Calculated properties

* product complex of the gas-phase reaction Ru(C2H5)Cp(CO)2 + SiCl(OSiH3)3 → RuCpCl(CO)2 + Si(OSiH3)3(CH2CH3), singlet; second reactant: a molecular model of a chloride; surface modeled: silica: ωB97X-D3(BJ) entropy with respect to the infinitely separated reactants (298 K, 1 bar) -204.4 J/(mol K), Hirshfeld charge of the first reactant fragment 0.36 e
* TiCl4 (P21/c): optB88-vdW//rev-vdW-DF2 (remark: not checked against measurements; has imaginary modes) Δ$_f$H at T = 298 K, harmonic, referenced to Ti(s) + Cl$_2$(g) at p(Cl$_2$) = 1 bar -1.810 eV atom⁻¹
* bare W(110) slab, reaction C6H13S* + H2O → HexSH + OH* at a full inhibitor layer of hexanethiol (bound by HexSH → C6H13S* + ½ H2; 6.1 per nm²), 1.48 nm² surface unit cell, gas-phase pressure of 10 Pa: transition-state theory on r²SCAN+rVV10 (remark: this method missed its lab check on layers' densities and losses; a higher saddle may lie on the way; an unconfirmed saddle; includes a rearrangement of the surface; the loss may only thin the layer; the reference surface relaxed to a lower form; the saddle may be that of another motion; with estimated vibrations) log10(net TOF / s⁻¹) at 150 °C, without competing reactions -18.7, log10(net TOF / s⁻¹) at 250 °C, without competing reactions -13.6, log10(net TOF / s⁻¹) at 350 °C, without competing reactions -10.2, log10(net TOF / s⁻¹) at 450 °C, without competing reactions -7.7
* Si(100)-(2×1):Cl with one Cl on each dimer atom, etch step (*Si)2(*SiCl)GeCl → the surface without it + GeCl2(g) (GeCl2 leaving, with its neighbour's Cl; Ge in place of the reacting Si atom), 1.18 nm² supercell: RPBE//r²SCAN+rVV10 (remark: r2SCAN+rVV10 missed its lab check on desorption; for the first to leave a perfect terrace; other bonds change too) reaction energy including product desorption 3.37 eV
* atomic N adsorbed on bare α-MoO3(010), coverage 0.77 per nm²: r²SCAN+rVV10 (remark: at best metastable, as a reacted form is lower in r2SCAN+rVV10; a bond of the surface opens) d$_{min}$(N_ads-Mo_surf) 1.98 Å, d$_{min}$(N_ads-O_surf) 1.26 Å
* bare, unpassivated (100) TiN, O atom (bonded to N, and to Ti of the surface) of intact adsorbed NO, θ = 0.86 nm⁻²: r²SCAN+rVV10 bonded O–N distance 1.32 Å, O(adsorbate)-Ti(surface) bond distance 1.95 Å, perpendicular height above the outermost heavy atom of the adsorbate-free substrate 2.0 Å
* alpha-BeO, substitutional Zn on the Be site (Zn$_{\mathrm{Be}}$), net charge -2 e: PBEsol distance between Zn and its 2 nearest O neighbours 1.97 Å, harmonic zinc–oxygen stretch constant for the 2 closest oxygen atoms 7.8 eV/Å², d(Zn–O) for the 3rd nearest O atom 2.05 Å, Zn–O bond-stretching force constant k (3rd closest O atom) 5.5 eV/Å², d$_{NN}$(Zn–Be) 2.13 Å, Zn–Be stretching force constant for the nearest Be atom 6.6 eV/Å²
* F atom elimination from PbF$_3$ upon gas-phase electron capture to leave the PbF$_2$⁻ anion: ωB97M-V//ωB97X-D3(BJ) (remark: not checked against measurements) thermochemical threshold at 0 K 0.17 eV